Simulation summary

compound	symmetry	case	theory	remark	result
Mo2SSe2Te(0001) surface	P3m1, no. 156	Se-terminated, with Mo, Se and Te beneath	r²SCAN+rVV10	-	E_vac − EF 4.7 eV
AsBePSi	Cc, no. 9	Al_Si defect, growth conditions most conducive to defect formation	r²SCAN with HSE06 band edges	-	formation energy at the VBM for charge state 0 1.05 eV; formation energy at the VBM for charge state -1 1.10 eV
Ca4BiSbO	I4mm	(110) surface, ending in half a plane of Ca over Ca2BiSbO, from the bulk band edges	r²SCAN+rVV10	-	CBM depth below vacuum 1.5 eV
Ca4Al6O12Te	I-43m	Al and Ca on each other's sites, charge: 0	DFT-r2SCAN	-	energy required to interchange two atoms on nearby lattice sites 3.58 eV
BaCa2Sb2(10-11) surface	P-3m1, no. 164	Ca-terminated, with Sb beneath, from the bulk band edges	r²SCAN+rVV10	-	E_vac − E_VBM 3.6 eV
ferroelectric orthorhombic HfO2	-	(Sr_Hf–Ti_Hf) defect complex	DFT-r2SCAN	the host may rearrange around Sr_Hf–Ti_Hf(0)	metastable (0/-) charge transition level above the VBM 0.67 eV
Ni2FeO2(BO3)	Pbam	(201) surface, ending in half a plane of Ni over 5 O	r²SCAN+U	-	magnetization integrated within the sphere around each topmost Ni atom 1.52 Bohr magnetons; magnetization integrated within the sphere around each topmost Fe atom 3.79 Bohr magnetons
Bi2O2S3Sr2	C2/m, no. 12	V_Bi defect	r²SCAN with HSE06 band edges	further charges may be stable	spectral width of the emission at T = 300 K (e⁻ capture, initial q = -2) 0.46 eV
CsBiF6	R-3	F vacancy	r²SCAN with HSE06 band edges	-	(+/0) charge transition level above the VBM 2.91 eV; (+/0) charge transition level below the CBM 2.49 eV; (0/-) charge transition level above the VBM 4.50 eV; (0/-) charge transition level below the CBM 0.90 eV
Pt2Si	I4/mmm	dilute As solute	DFT-r2SCAN	it replaces Si	enthalpy of solution at saturation 0.95 eV; volume difference relative to the pure host 4.8 Å³ per solute atom
NaBaPdH3	P63/mmc	(10-10) surface, ending in BaPdH over 2 H, from the bulk band edges	DFT-HSE06	-	CBM depth below vacuum 1.2 eV
CdSTe4Zn4	Imm2, no. 44	N_S defect	DFT-HSE06	-	(0/-) charge transition level above the VBM 0.05 eV; (0/-) charge transition level below the CBM 1.97 eV